DFT results

[PBEsol ΔSCF on r2SCAN+rVV10 geometries] CH3-functionalized a-SiO2 with 4.1 Si-CH3 sites per nm², N atom (in a molecule with no bond to the surface; bonded to 2 C and Zr; one of 4 alike) of intact adsorbed Zr(NMe2)4, areal coverage of 0.69 per square nanometer (remark: its lab check passed, but had no case like this; one small patch, and a learned potential made the glass): core-level N 1s binding energy (from the vacuum level of the adsorbate-free surface, calibrated to one measured line) = 402.30 eV
[PBEsol ΔSCF on r2SCAN+rVV10 geometries] β-Si3N4(0001) with 6.0 NH2 and 6.0 NH per nm², surface N atom (bonded to 2 H and Si, and to In of the adsorbate; donating an H bond to N; level with the adsorbate-free surface's top heavy atom; one of 2 alike) beside the adsorbed product of the step N-InMe2* + NH3 → N-InMe(NH2)* + CH4 (earlier: InMe3 binds at N-H and loses Me as CH4), coverage 0.67 per nm² (remark: its lab check passed, but had no case like this; the product may have lower forms): core-level N 1s binding energy (from the vacuum level of the adsorbate-free surface, calibrated to one measured line) = 402.70 eV, core-level N 1s binding-energy shift (relative to the substrate's own line) = 2.15 eV